First-principles data

## In4As2NP (Cm), uniaxial [001] strain of +3%, laterally clamped
GGA-PBEsol results
lowest ω_opt(Γ) (< 0 if imaginary): 35.79 cm⁻¹

## LaNi2Ga2 (I4/mmm)
GGA-PBEsol results
lowest ω_opt(Γ) (< 0 if imaginary): 50.70 cm⁻¹

## CdSnPAs (R3m)
r²SCAN results
remark: metallic, and in good metals electrons carry most of the heat; the lattice part leaves out scattering by electrons, so may be too high
lowest ω_opt(Γ) (< 0 if imaginary): 47.81 cm⁻¹
average κ_L at room temperature: 11.22 W/mK
in-plane (⊥ c) lattice thermal conductivity at room temperature: 13.30 W/mK
κ_L along the c axis at room temperature: 7.075 W/mK
isotropic average of the lattice thermal conductivity tensor at room temperature in the absence of isotopic disorder: 11.55 W/mK

## HfTe2 (R-3m)
optB86b-vdW results
lowest ω_opt(Γ) (< 0 if imaginary): 90.54 cm⁻¹

## Ac2SeSBr2 (P-4m2), biaxial ε_∥ = +1%, (001) plane
r²SCAN results
lowest ω_opt(Γ) (< 0 if imaginary): 52.35 cm⁻¹
relative permittivity ε_r (electronic contribution, averaged over directions): 4.528
orientationally averaged refractive index in the long-wavelength limit: 2.128
linear birefringence (e-ray index minus o-ray index): -0.109

## ZnCu4S4Te (I-4)
r²SCAN results
lowest ω_opt(Γ) (< 0 if imaginary): 70.02 cm⁻¹

## HfNb3S6 (R-3)
MACE-MPA-0 (machine-learned potential) results
lowest ω_opt(Γ) (< 0 if imaginary): 53.72 cm⁻¹

## ordered Be2Zr0.5Ti0.5 (Immm), biaxially strained by +1% in the (001) plane, cell otherwise fixed
HSE results
lowest ω_opt(Γ) (< 0 if imaginary): 103.7 cm⁻¹

## PtNi5 (P-6m2), at the lattice parameters of CoNi5
PET-OMat-S (machine-learned potential) results
lowest ω_opt(Γ) (< 0 if imaginary): 52.66 cm⁻¹

## VFe2Ni (R-3m), at the lattice parameters of MnFe2Ni
GGA-PBEsol results
lowest ω_opt(Γ) (< 0 if imaginary): 29.84 cm⁻¹

## HgBr2 (P3m1)
r2SCAN+rVV10 results
lowest ω_opt(Γ) (< 0 if imaginary): 12.55 cm⁻¹

## ZrAuGe2 (P4/nmm)
GGA-PBEsol results
lowest ω_opt(Γ) (< 0 if imaginary): 32.43 cm⁻¹
e-ph resistivity at room temperature (I ∥ ab): 30.26 uOhm cm
c-axis resistivity due to electron-phonon scattering at room temperature: 43.17 uOhm cm
λ_ep: 0.544
electronic mean free path at room temperature: 5.036 nm